Simulation summary

compound; space group; theory; result
orthorhombic Eu₂TiO₅; -; r²SCAN; μ_0M_s 1.24 T
LaNi₂B₂C; #139; r²SCAN; "size of the Ni NMR quadrupolar coupling C_Q 14.1 MHz; highest Ni NQR frequency 7.04 MHz; EFG V_zz (B) -1.29 ×10²¹ V/m²; asymmetry parameter of the electric field gradient at B 0.00; size of the B NMR quadrupolar coupling C_Q 1.27 MHz; highest B NQR frequency 0.634 MHz"